formula & symmetry & method & remark & excess enthalpy over a mechanical mixture of Cmmm Fe3Co2Ni and Cmmm Fe3Co2Pt [meV per atom] \\
\hline
PtNiCo4Fe6 & No. 12 & GGA-PBEsol & doubtful: the cell and its end members may not have kept one structure & 12.01 \\